Simulation summary

substitutional F on the O site in amorphous In-Ga-O (In:Ga = 2:1) (charge +1, as a fluoride ion, with F bonded to Ga at 1.98 Å, Ga at 2.17 Å, In at 2.33 Å) was studied in DFT (r2SCAN) (remark: a learned potential made the glass), where its highest harmonic frequency from a partial Hessian of the defect atoms only equals 358 cm^-1 and its Bader effective charge of that F equals -0.80 e.